Computed values

* Ca4GeSbF [I4mm]: r²SCAN V/N 26 Å³ per atom
* BN: monolayer hexagonal BN with 1 B, 1 F and 1 O added, and 2 N removed, structure dccd64: our DFT code (PBEsol) relative energy (starting structure = 0) 0.01 eV
* Rb2LiBi [Cmcm], (100) surface: HSE06, with the vacuum from r²SCAN+rVV10 IP (HSE06) 2.54 eV, electron affinity (EA) from the HSE06 hybrid functional 1.67 eV
* MgAg2Zn [Fm-3m]: r²SCAN formation energy per atom -0.1 eV/atom
* HgV2O6 [C2/m]: r²SCAN+rVV10 D_calc 6.11 g/cm³, formation energy with respect to competing phases 6 meV/atom, cohesive energy of the solid 5.17 eV/atom
* magnesium-doped GaAs with a dopant concentration of 10^18.3 cm⁻³, annealed at 550 °C after growth at 720 °C, an anion share of 0.75 and a hydrogen partial pressure of 10^−1 bar: VASP (PBEsol) log10 of the free hole concentration p in cm⁻³ 18.30, decimal logarithm of the compensation charge density in cm⁻³ 14.55, log10 concentration at the solubility limit (at./cm³) 19.52, μ − μ_sat -0.384 eV
* rock-salt CaS: the study of doping limits (r²SCAN, against HSE06's band edges) lowest Fermi level attainable by p-type doping, referenced to the VBM -0.51 eV, n-type doping limit below the conduction band minimum -1.37 eV
* (001) Ni3Pt2Be2 surface [I4/mmm], no spin: GGA-PBE workfunction 5.6 eV
* crystal of GaP strained to +0.44% and doped with 1×10¹³ magnesium atoms per cubic centimeter: effective-mass theory with HSE06 parameters rms radial extent 2.49 nm
* CuScO2, doped with 10^20.3 cm⁻³ Ca, grown at 1100 °C with anion share 1 and copper share 1 and 10^0 bar of hydrogen: VASP (PBEsol with hybrid band edges) (remark: hydrogen from H2 or its compound with the anion, whichever gives it the lower chemical potential) acceptor level measured from the valence-band edge 0.256 eV
* Au Σ11(113) with Y: our DFT code (PBE) grain boundary energy per unit area 0.052 J m⁻², work of separation 1.77 J m⁻², segregation energy of the most weakly bound segregant -0.101 eV, excess volume per GB area ΔV/A 0.681 angstrom
* Cu-covered Ni(111) strained by +1% at a temperature of 220 °C and a pressure of 100 Pa: RPBE (remark: counted from water less hydrogen) energy of O(ads) 1.12 eV
* Sr2RhTaO6 [P21/c], H interstitial defect: r²SCAN+rVV10, against HSE06's band edges depth of the donor charge transition level from the CBM 0.61 eV, ionisation energy of the defect's deepest level with respect to the closer band edge 0.61 eV
* johachidolite (CaAlB3O7), H interstitial defect: r²SCAN binding energy of a single interstitial H atom -2.69 eV, relaxation volume of one H interstitial 1.6 Å³, change in total magnetization of the cell upon insertion of one H atom 1 μB
* PbP2O7 [P21]: HSE calculated E_gap 3.8 eV
* RbTa(BO3)2 [R-3]: HSE calculated minimum direct band gap 4.62 eV